| compound | symmetry | method | result |
|---|---|---|---|
| CaLaPd4 | No. 216 | DFT-r2SCAN | imaginary part of the interband dielectric function at 0.5 eV 34; imaginary part of the interband dielectric function at 0.75 eV 30; imaginary part of the interband dielectric function at 1 eV 39; imaginary part of the interband dielectric function at 1.25 eV 29; imaginary part of the interband dielectric function at 1.5 eV 27; imaginary part of the interband dielectric function at 2 eV 16 |
| Mg5CuIn4 | No. 123 | DFT-r2SCAN | reflectivity at 450 nm 79 %; reflectivity at 550 nm 84 %; reflectivity at 633 nm 85 %; reflectivity at 650 nm 85 % |